crystal  space group  case  method  remark  result
AlPd  P2_13  Al substituting for Pd and paired with an Pd self-interstitial, lowest-energy configuration found  r2SCAN + dilute-defect thermodynamics with r2SCAN vibrations  not checked against measurements  log10 ceq (per lattice site) at 400 °C, stoichiometric composition -25.0; log10 of the equilibrium defect concentration per lattice site at 400 °C with 0.2 at.% excess Al -20.9; log10 of the equilibrium defect concentration per lattice site at 400 °C with 0.2 at.% excess Pd -29.0
Ni2Si  Pnma  Ni self-interstitial (Ni_i), Ni-Ni dumbbell on the Ni site, approximately along ⟨001⟩  r2SCAN + dilute-defect thermodynamics with r2SCAN vibrations  not checked against measurements  log10 ceq (per lattice site) at 400 °C, stoichiometric composition -22.4; log10 of the equilibrium defect concentration per lattice site at 400 °C with 0.2 at.% excess Ni -21.0; log10 of the equilibrium defect concentration per lattice site at 400 °C with 0.2 at.% excess Si -26.8